{"formula": "K3Tl3SnO8", "sg": "R-3m", "xc": "DFT-r2SCAN", "average on-site force constant of K [N/m]": 50, "average on-site force constant of Tl [N/m]": 202, "average on-site force constant of Sn [N/m]": 360, "average on-site force constant of O [N/m]": 135}
{"formula": "chalcopyrite NaPN2", "xc": "DFT-r2SCAN", "average on-site force constant of Na [N/m]": 69, "average on-site force constant of P [N/m]": 743, "average on-site force constant of N [N/m]": 416}
{"formula": "AgZnRhF6", "sg": "P-31c", "xc": "DFT-r2SCAN", "average on-site force constant of Ag [N/m]": 57, "average on-site force constant of Zn [N/m]": 166, "average on-site force constant of Rh [N/m]": 591, "average on-site force constant of F [N/m]": 129}
{"formula": "Ni5Al3", "sg": "Cmmm", "xc": "DFT-r2SCAN", "average on-site force constant of Ni [N/m]": 149, "average on-site force constant of Al [N/m]": 163}